First-principles data

We ran DFT-HSE06 on t-HfO2 (+2.4% biaxial strain parallel to (100), zero out-of-plane strain) and found that its computed band gap is 6.29 eV. When unstrained HfO2 (monoclinic, P21/c) is measured, the band gap is 5.7 eV.
When HfPtS2Se2 in C2/m is calculated with rVV10, the shear modulus (Hill average) is 19.97 GPa, the Young's modulus (Hill average) is 50.47 GPa and the Poisson's ratio (Hill average) is 0.264.
We ran DFT-r2SCAN on monoclinic Ta2AlScO8 in P2/m, no. 10 and found that its formation energy is -3.28 eV/atom.
When hexagonal GeSn in P-6m2, no. 187 is calculated with DFT (LDA), the density of states within about 0.2 eV of the Fermi level is 0.061 states/eV per atom.